Computed values

[PBE0-D3(BJ)/SMD//B3LYP-D4] the aqueous cleavage of the Si-H bond of Si(GeH3)F2-H (a cluster model of SiGe) by HF, 3 further explicit waters, etchant at 1 mol/L, associative path (remark: this method missed its lab check; in ωB97M-V/SMD it lies below a neighboring minimum, so is no barrier from that side): ΔG‡(TS1) vs. separated reactants (Si–F formation + H transfer, 25 °C) = 27.2 kJ/mol
[r2SCAN-D4//ωB97X-D3(BJ)] gas-phase EI fragmentation pathway CF₃CH₂OCF₂CHF₂ + e⁻ → [CHF₂CF₂OCH₂]⁺ + CF₃ + 2e⁻, parent molecule: 1,1,2,2-tetrafluoroethyl 2,2,2-trifluoroethyl ether: Eth (thermochemical, 0 K) = 11.69 eV
[DFT-HSE06] monoclinic HfO₂(001)/amorphous SiO₂ stack, O atom (bonded to 3 Si at 1.77 to 1.81 Å; 4.0 Å from the defect's centre; 4.0 Å into the amorphous SiO2 from the interface) at an O vacancy (charge +2; 3.5 Å into the amorphous SiO2 from the interface) in a stack (remark: one small model of the interface; includes a wider rearrangement of the stack; atoms move off their sites): IAO-derived net atomic charge q(O) in the ground state = -0.87 e
[HSE06 on r2SCAN geometries] Y dissolved interstitially in amorphous silicon nitride SiN:H with 20% H, charge q = +2, EF − E_VBM = Eg/2, mean of the per-cell minimum-energy sites (remark: not checked against measurements; the glass is a bond-switching model; charge or spin leaves the guest in some cells): solution energy relative to a free yttrium atom = -4.19 eV
[RPBE//r2SCAN+rVV10] bare Pt(111) surface, reaction RuCp2 → Ru(C5H5)* + C5H5* (RuCp2 = bis(cyclopentadienyl)ruthenium), cell footprint 1.07 nm² (remark: r2SCAN+rVV10 missed its lab check on barriers; a higher saddle may lie on the way; its electronic state is in doubt): ETS − E(separated reactants) = 0.73 eV
[PW6B95-D3(BJ)//ωB97X-D3(BJ)] reactant adduct in the vapor-phase ligand-exchange step NbF₅ + SiH(CH₃)₃ → NbHF₄ + SiF(CH₃)₃, singlet state (remark: not checked against measurements): ΔH_298 with respect to the isolated reactants = -38.7 kJ/mol
[DFT-HSE06] β-Si3N4 (space group P63/m), C on Si's site next to interstitial O, charge -1, spin 1/2, about C1 symmetry, nucleus: N with 2 Si at 1.71 Å, with the most spin (remark: this charge is never the stable one): isotropic part of the nitrogen-14 hyperfine tensor = 25.1 MHz, ¹⁴N anisotropic hyperfine constant b (A∥ = a + 2b) = 37.2 MHz, ¹⁴N NQCC = 5.37 MHz, quadrupolar asymmetry parameter ηQ = 0.69, local spin population from Voronoi analysis = 0.787 electrons, s-orbital spin population in the atom's PAW sphere = 0.019 electrons
[HSE06 on r2SCAN geometries (VASP)] indium phosphide (space group F-43m, cubic), Y substituting for In at the (111) coherent twin boundary, rotation-type twin, total supercell charge 0 (remark: not checked against measurements): ΔE_seg (site adjacent to the fault plane, nearest position, negative = segregation favored) = -0.042 eV, segregation energy at the lowest-energy site near the fault (negative = bound) = -0.049 eV
[PBEsol ΔSCF on r2SCAN+rVV10 geometries] pristine Mo(110), surface Mo atom (bonded to H and 10 Mo, and to Ta of the adsorbate; 0.1 Å above the adsorbate-free surface's top heavy atom) beside intact adsorbed Ta(NMe2)5, areal coverage of 0.89 per square nanometer (remark: its lab check passed, but had no case like this; partly dissociated, with a bond stretched by over 18%; at best metastable, as a reacted form is lower): Mo 3d5/2 XPS peak position on a Fermi-referenced binding-energy scale calibrated with one measured line = 227.75 eV, Mo 3d5/2 chemical shift referenced to the substrate's own Mo 3d5/2 line = -0.15 eV
[rev-vdW-DF2//r2SCAN+rVV10] OH-terminated amorphous Al₂O₃ (7.2 OH nm⁻²), reaction [C6H6N]* + Mo(PhEt)2 → [C6H6N]Mo(PhEt)* + PhEt (Mo(PhEt)2 = bis(ethylbenzene)molybdenum) at a full inhibitor layer of aniline (bound by aniline + OH* → C6H6N* + H2O; 4.5 per nm²), cell footprint 1.11 nm² (remark: not checked against measurements; crowded by its periodic images; from a constrained structure, not a true saddle; one patch of a glass that a learned potential made; the slab has a lower form): ETS − EIS, with the adsorbed state as initial state (IS) = 4.33 eV
[RPBE ΔSCF on r2SCAN+rVV10 geometries] clean (010)-oriented NiSi surface (Pnma convention, b shorter than a and c), F atom (bonded to Mo, and to Si of the surface; one of 2 alike) of intact adsorbed MoF6, areal coverage of 0.89 per square nanometer (remark: not checked against measurements; the thin slab distorts; the surface is metastable, as it has a lower form; partly dissociated, with a bond stretched by over 18%; at best metastable, as a reacted form is lower): F 1s binding energy shift relative to F bonded to Mo in gas-phase MoF₆ (work function of the adsorbate-free surface added) = -2.48 eV
[LAK on r2SCAN geometries] amorphous ternary oxide containing gallium and zinc in a mole ratio of 1 to 2, O atom (bonded to 2 Ga and 1 Zn; 3.45 Å from the defect) at an O vacancy (charge 0; the missing O was bonded to 1 Ga and 2 Zn; nearest metals Ga at 1.5 Å, Zn at 1.6 Å, Zn at 2.0 Å, Ga at 3.1 Å and Zn at 3.6 Å) (remark: such values missed their lab check; a learned potential made the glass; the sign means little, as η is near 1): nuclear quadrupole coupling constant C_Q of ¹⁷O = 4.15 MHz
[ωB97M-V//ωB97X-D3(BJ)] the gas-phase dissociation Ru(CO)(NH3)⁺ → Ru(NH3) + CO⁺ (remark: not checked against measurements; a ground state's spin is unsure): dissociation energy at 0 K = 10.40 eV
[HSE06 ΔSCF on r2SCAN geometries] 4H-silicon carbide, P on the Si site paired with B on the Si site, 4H polytype, charge 0, on the Si site with 4 C at 1.89 to 1.90 Å and the Si site with 4 C at 1.88 to 1.89 Å, atom: P with 4 C at 1.82 to 1.84 Å, part of the defect (remark: such values missed their lab check, which had only other elements): P 2p XPS chemical shift vs. P on the Si site (q = +1) = -0.53 eV
[LC-ωPBE-D3(BJ)/SMD//B3LYP-D4] oxidation of the Ge–Si bond in the SiGe cluster model GeH(SiH₃)F-SiH₃ by H₂O₂ in aqueous solution, 3 additional explicit water molecules, 1 M etchant, stepwise oxidation (remark: this method missed its lab check; ωB97M-V's barriers for Ge and SiGe are far above those from measured etch rates): effective activation Gibbs energy at 25 °C (maximum rise above the lowest preceding minimum, reactants included) = 127.0 kJ/mol, log10(k_Eyring/s⁻¹) per bond at 25 °C with 1 mol/L etchant = -9.5
[scalar-relativistic r2SCAN] Te–Pt pair (neutral atoms, isolated), lowest-energy state found, μ > 0 for Pt(δ+) polarity: μ at 1.5 Å separation = 0.13 D, μ at 1.6 Å separation = 0.36 D, μ at 1.8 Å separation = 0.47 D, μ at 2 Å separation = 0.40 D, μ at 2.2 Å separation = 0.31 D